First-principles data

Q: What does r²SCAN give for an O atom (neighbours Zn at 1.94 Å (which has 5 O), Zn at 1.95 Å (4 O), In at 2.08 Å (4 O); 3.11 Å from the defect) at an O vacancy holding one H (charge 0; as H on metal; the missing O was bonded to 1 In, 1 Ga and 1 Zn; nearest metals Ga at 1.8 Å, In at 2.0 Å, Zn at 2.5 Å, Zn at 2.8 Å and Ga at 3.6 Å) in amorphous InGaZnO4 (remark: a learned potential made the glass; it may ionize in a larger cell; this form is never the stable one in HSE06)?
A: The site-projected s spin magnetisation (PAW sphere) is 0.007 electrons and the spin-up minus spin-down p occupancy of the atom's PAW sphere is 0.088 electrons.